Formula  Space group  Case  Method  Remark  Result
Pd₁₃Tl₉  P-3m1  r2SCAN lattice parameters and atomic positions  PBEsol + Boltzmann transport with a constant mean free path  the same calculation in r2SCAN missed its lab check  Hall carrier density at 295 K from the absolute value of the average Hall coefficient 6.75 ×10²² cm⁻³; Hall-effect mobility at 295 K per nm of carrier mean free path 0.384 cm²/Vs
elementary step CH₃C(CH)C(CH₂)(CH₃)O* + O* → CH₃C(C)C(CH₂)(CH₃)O* + OH* on Ru(0001)  -  -  harmonic transition-state theory on rev-vdW-DF2  this method missed its lab check on barriers  log10 of the site-normalized forward rate constant in s⁻¹ at unit coverages, 200 °C -0.1; log10 of the site-normalized forward rate constant in s⁻¹ at unit coverages, 300 °C 2.3; log10 of the site-normalized forward rate constant in s⁻¹ at unit coverages, 400 °C 4.0; log10 of the reverse rate constant in s⁻¹ at 300 °C, per site at unit coverages 3.5
O interstitial in amorphous Ga-Zn-O (Ga:Zn = 1:2)  -  peroxide site, bond lengths at q = 0: O–Zn 1.92 and 2.08 Å on one end, O–Ga 1.88 Å and O–Zn 2.03 Å on the other  DFT-r2SCAN  a learned potential made the glass; not checked against measurements, and a related check on crystals missed; a single hole may be bound too weakly; one site in one model; includes a lasting rearrangement of the glass  charge-state transition level (-1/-2) under the CBM 1.08 eV; charge-state transition level (-1/-2) referenced to the VBM 0.25 eV
diamond-cubic Ge  Fd-3m  interstitial Zn, at the measured lattice, charge +2, atom: Ge with 4 Ge at 2.47 to 2.52 Å and 1 Zn at 2.56 Å, 2.6 Å from the defect  r²SCAN ΔSCF  such values missed their lab check; one k-point can split like atoms by about 0.3 eV; less sure, as charge may have moved towards the hole  Ge 2p core-level shift (CLS) referenced to the ideal bulk crystal 0.62 eV; ΔEB(Ge 2p) due to final-state effects (vs. the pristine host) -0.05 eV